Computed values

Task: estimate the r²SCAN+rVV10 result for TiZnGa2 [P4/mmm, no. 123].
Answer: volumetric mass density 7.14 g/cm^3, cohesion energy 3.60 eV/atom and DOS(EF) 0.258 per eV per atom

Q: What does r²SCAN give for the (151) surface of NdCoSi2 [Cmcm] (no spin)?
A: The E_surf is 1.59 J m⁻².

Task: estimate the r²SCAN result for the Pd8Zn2P (20-1) surface [C2/m, no. 12].
Answer: r2SCAN energy change on adsorption of H2O without dissociation -0.52 eV

Q: What does r²SCAN give for Lu11Y12HfO26(O2)11 [P1, no. 1]?
A: The bulk modulus B is 165 GPa.

Task: estimate the r²SCAN result for U2Al [P6/mmm, no. 191].
Answer: cell volume per atom 18.3 A^3/atom

Task: estimate the r²SCAN+rVV10 result for the ordered YTe0.8Se0.2 (110) surface [I4/m, no. 87].
Answer: E_surf 0.74 J m⁻²

Q: What does r²SCAN give for the (001) surface of Ca7Cu16CrS16 [C2/m] (remark: may be polar)?
A: The E_surf is 0.43 J m⁻².

Q: What does r²SCAN give for Ni5Ir6 [P-1] (remark: the magnetic order is undecided)?
A: The maximum on-site magnetic moment is 0.60 μ_B, the net magnetization is 0.23 T, the abs((N_↑ − N_↓)/(N_↑ + N_↓)) at EF is 14 % and the ferromagnetic stabilization energy relative to the lowest competing magnetic order is 2 meV per magnetic atom.